Calculated properties

Formula; Space group; System; Method; Remark; Result
cubic BZO; Pm-3m; -2% (111) biaxial strain; PBE; -; "strain-induced change in total energy 11.56 meV atom⁻¹; average in-plane normal stress (+ tensile, − compressive) -6.022 GPa"
monoclinic Cd3Mn3O8; C2/m; +1.5% axial strain in the [010] direction; MACE-MPA-0 (machine-learned potential); -; "strain-induced change in total energy 0.944 meV atom⁻¹; uniaxial stress (+ tensile, − compressive) 1.578 GPa"
InGaAs2; Aem2; -1.5% uniaxial strain along [001]; r²SCAN; -; "strain-induced change in total energy 1.188 meV atom⁻¹; uniaxial stress (+ tensile, − compressive) -0.951 GPa"
tetragonal Sn2Si3Ge5; I-4m2; -2.4% axial strain in the [110] direction; PBEsol; -; "strain-induced change in total energy 3.681 meV atom⁻¹; uniaxial stress (+ tensile, − compressive) -1.944 GPa"
monoclinic BiSbSeTe2; Cm; -2% (001) biaxial strain; PBE+D3(BJ); -; "strain-induced change in total energy 4.626 meV atom⁻¹; average in-plane normal stress (+ tensile, − compressive) -1.231 GPa"
cubic AlCuBe4; F-43m; -1.5% (110) biaxial strain; CHGNet 0.3.0 (machine-learned potential); -; "strain-induced change in total energy 2.438 meV atom⁻¹; average in-plane normal stress (+ tensile, − compressive) -2.625 GPa"
monoclinic TiWTa4C6; C2/m; -2.4% (100) biaxial strain; PET-MAD-S 1.6 (machine-learned potential); -; "strain-induced change in total energy 16.84 meV atom⁻¹; average in-plane normal stress (+ tensile, − compressive) -10.88 GPa"
orthorhombic SnSiO4; Cmmm; -1.5% (001) biaxial strain; LDA; -; "strain-induced change in total energy 6.244 meV atom⁻¹; average in-plane normal stress (+ tensile, − compressive) -7.118 GPa"
hexagonal TiSiC2; P63mc; -0.8% (11-20) biaxial strain; PBE; -; "strain-induced change in total energy 1.817 meV atom⁻¹; average in-plane normal stress (+ tensile, − compressive) -3.000 GPa"
rhombohedral Ca2NCl (calcium nitride chloride); R-3m; -3% strain along the [0001] axis, no transverse cell relaxation; PBEsol; -; "strain-induced change in total energy 6.064 meV atom⁻¹; uniaxial stress (+ tensile, − compressive) -3.570 GPa"
monoclinic Ti7HfSi8; Pm; -0.5% axial strain in the [010] direction; MACE-MPA-0 (machine-learned potential); -; "strain-induced change in total energy 0.226 meV atom⁻¹; uniaxial stress (+ tensile, − compressive) -0.947 GPa"
rhombohedral VTaCSi; R3m; (0001) plane strained biaxially by +2.25%, remaining dimensions unchanged; PBE; doubtful; strain-induced change in total energy 14.87 meV atom⁻¹
hexagonal Sn3Mn6ScSi3; P-6m2; +1.2% (0001) biaxial strain; PET-OMat-S (machine-learned potential); -; "strain-induced change in total energy 3.514 meV atom⁻¹; average in-plane normal stress (+ tensile, − compressive) 3.048 GPa"
β-quartz silicon dioxide; -; +2.25% [1-100]/[11-20] shear strain; PET-OMAD-S (machine-learned potential); -; "strain-induced change in total energy 1.132 meV atom⁻¹; tangential stress 1.168 GPa"
AlN (aluminium nitride); -; two-dimensional structure, -1.6% equibiaxial in-plane strain; PBE; -; "strain-induced change in total energy 15.63 meV atom⁻¹; average in-plane stress σ_2D (+ tensile, − compressive) -3.654 N/m"
B11 AgTi; -; +0.75% (001) biaxial strain; EAM (force field); -; "strain-induced change in total energy 0.487 meV atom⁻¹; average in-plane normal stress (+ tensile, − compressive) 0.455 GPa"
monoclinic CuMo9Ti2; C2/m; +3.38% [100]/[001] shear strain; EAM (force field); -; "strain-induced change in total energy 5.758 meV atom⁻¹; tangential stress 3.454 GPa"
CdHgSTe; P3m1; +2% biaxial strain in the (0001) plane, other dimensions held; PBEsol; -; "strain-induced change in total energy 6.873 meV atom⁻¹; average in-plane normal stress (+ tensile, − compressive) 1.901 GPa"
cubic PtTiSi; F-43m; -1% axial strain in the [001] direction; PBE; -; "strain-induced change in total energy 0.708 meV atom⁻¹; uniaxial stress (+ tensile, − compressive) -1.274 GPa"
Ti2NbVN4; C2/m; +3.6% biaxial strain in the (001) plane; GFN1-xTB (tight binding); -; "strain-induced change in total energy 29.16 meV atom⁻¹; average in-plane normal stress (+ tensile, − compressive) 13.85 GPa"
monoclinic NiCo2FeB4; Pm; (010) plane strained biaxially by +2%, remaining dimensions unchanged; LDA; -; "strain-induced change in total energy 12.74 meV atom⁻¹; average in-plane normal stress (+ tensile, − compressive) 13.74 GPa"
K5CuSb2; R-3m; -2.4% biaxial strain in the (0001) plane; PBEsol; -; "strain-induced change in total energy 6.024 meV atom⁻¹; average in-plane normal stress (+ tensile, − compressive) -1.212 GPa"
tetragonal MoTiC; I-4m2; +1% (001) biaxial strain; PET-OMat-S (machine-learned potential); -; "strain-induced change in total energy 3.194 meV atom⁻¹; average in-plane normal stress (+ tensile, − compressive) 3.830 GPa"
monoclinic Zn2CdO3; Cm; +0.75% axial strain in the [100] direction; PBE+D3; -; "strain-induced change in total energy 0.195 meV atom⁻¹; uniaxial stress (+ tensile, − compressive) 0.638 GPa"
rhombohedral Sr3Ba3Cs2; R3m; +2% strain along the [0001] axis, no transverse cell relaxation; PET-OMat-S (machine-learned potential); -; "strain-induced change in total energy 1.430 meV atom⁻¹; uniaxial stress (+ tensile, − compressive) 0.336 GPa"
orthorhombic NiIrMnNb; Pmm2; -1% axial strain in the [100] direction; MACE-MPA-0 (machine-learned potential); -; "strain-induced change in total energy 0.910 meV atom⁻¹; uniaxial stress (+ tensile, − compressive) -2.071 GPa"
tetragonal SnHf2SiO8; I-4m2; (001) plane strained biaxially by +3%, remaining dimensions unchanged; PET-OMAD-S (machine-learned potential); -; "strain-induced change in total energy 26.22 meV atom⁻¹; average in-plane normal stress (+ tensile, − compressive) 10.96 GPa"
rhombohedral Ga4As3Sb; R3m; -0.8% (0001) biaxial strain; r²SCAN; -; "strain-induced change in total energy 1.616 meV atom⁻¹; average in-plane normal stress (+ tensile, − compressive) -1.262 GPa"
cubic K2NaAlF6 (dipotassium sodium aluminum hexafluoride); Fm-3m; -1% (111) biaxial strain; PBEsol; -; "strain-induced change in total energy 0.799 meV atom⁻¹; average in-plane normal stress (+ tensile, − compressive) -0.954 GPa"
tetragonal BiCuOTe; P4/nmm; -0.5% (001) biaxial strain; MS2; -; "strain-induced change in total energy 0.578 meV atom⁻¹; average in-plane normal stress (+ tensile, − compressive) -0.732 GPa"
trigonal CdMgSSe; P3m1; +1.2% (10-10) biaxial strain; PET-OMAD-S (machine-learned potential); -; "strain-induced change in total energy 1.536 meV atom⁻¹; average in-plane normal stress (+ tensile, − compressive) 0.822 GPa"
rhombohedral AgCrSe2 (silver chromium diselenide); R3m; (0001) plane strained biaxially by +1%, remaining dimensions unchanged; CHGNet 0.3.0 (machine-learned potential); -; "strain-induced change in total energy 1.346 meV atom⁻¹; average in-plane normal stress (+ tensile, − compressive) 0.980 GPa"